PBEsol run on BeCdSi2P4 (Ama2, orthorhombic) finished: atomic volume = 18.9 Å^3/atom
r2SCAN+rVV10 run on SrIrIn4 (Pmma) finished: DOS within ~0.4 eV of EF = 0.284 states/eV per atom